Simulation summary

## Lu2ZrSO8 (I-4, No. 82)
the learned potential PET-MAD, at its own relaxed structure and not DFT's results
volume in a learned potential, at its own relaxed structure: 11.56 Å³ per atom
formation energy in a learned potential, at its own relaxed structures: -3.052 eV per atom
energy above rivals in a learned potential, at its own relaxed structures: 66 meV per atom

## Be3Al4O9 (Cm, No. 8)
DFT-PBE results
calculated least direct gap: 5.98 eV

## RbFeI4 (P-1, No. 2)
r²SCAN+U+rVV10 results
formation energy: -0.69 eV/atom

## hexagonal CoNiP
DFT-PBE results
formation energy: -0.58 eV/atom

## FeGa2S4 (P-3m1)
r²SCAN+rVV10 results
largest atomic moment: 3.43 μB
magnetisation: 0.00 T
lead of parallel spins over the best other order: -11 meV per magnetic atom

## MnScF6 (P4/m, No. 83)
r²SCAN+U results
volume: 14.7 Å³/atom

## Ti2NiOs (Fm-3m, No. 225)
DFT-r2SCAN results
size of the spin polarisation at Fermi level: 19 %

## Li7Si2O6(AsO4) (Cm)
DFT-r2SCAN results
formation energy: -2.46 eV/atom

## RbCuHfS3 (Cmcm)
DFT-PBE results
volume: 22.9 Å³/atom

## Ga2TiI6 (P21/c)
r²SCAN+D4 results
magnetic moment: 0.00 μB/atom

## BaZr2O5 (C2/m, No. 12)
DFT-HSE06 results
calculated band gap: 4.66 eV

## Na2SiO3 (Cmc2_1, No. 36)
DFT-PBE results
bulk modulus: 61 GPa

## TaS8 (P1, No. 1)
r²SCAN+rVV10 results
magnetic moment: 0.00 μB/atom

## MgTiO2(OH)2 (P21/c)
r²SCAN+D3 results
magnetic moment: 0.00 μB/atom

## ScBe (Pm-3m, No. 221)
DFT-r2SCAN results
density: 2.80 g/cm³
cohesive energy: 3.97 eV/atom
states at Fermi level: 0.695 per eV per atom

## Ca4LaSbTe4 (Cmcm, No. 63)
DFT-r2SCAN results
volume: 33.3 Å³/atom

## KMoF3 (I4/mcm)
DFT-HSE06 results
calculated band gap: 2.25 eV

## Hg2WMoF6 (Fm-3m, No. 225)
DFT-PBE results
magnetic moment: 0.00 μB/atom

## Li2RhBi (F-43m, No. 216)
DFT-r2SCAN results
volume: 16.3 Å³/atom

## VRuPt (I4_1/amd, No. 141)
DFT-r2SCAN results
bulk modulus: 260 GPa

## AgNi(SeO4)2 (P-1)
DFT-r2SCAN results
volume: 13.0 Å³/atom

## VTeS (P21/m)
DFT-r2SCAN results
formation energy: -0.79 eV/atom

## BiFeO3 (Pnma, No. 62)
r²SCAN+U results
density: 7.70 g/cm³
experiment: BiFeO3 (R3c): density = 8.31 g/cm³ (polycrystal, pycnometer)

## Hg2SnSe4 (Pmn2_1, No. 31)
r²SCAN+rVV10 results
bulk modulus: 30 GPa